An O atom (bonded to 1 In, 1 Ga and 1 Zn; 3.20 Å from the defect) at an O vacancy holding two H (charge +2; as one H on metal and a hydroxyl; the missing O was bonded to 1 In, 1 Ga and 1 Zn; nearest metals Zn at 1.9 Å, In at 2.1 Å, Ga at 2.7 Å, Zn at 3.4 Å and Zn at 3.4 Å) in low-density a-InGaZnO4 (ρ = 5.53 g/cm³) was studied in DFT-r2SCAN (remark: such values missed their lab check; a learned potential made the glass), where its ¹⁷O QCC (C_Q) equals 5.69 MHz and its η_Q equals 0.73.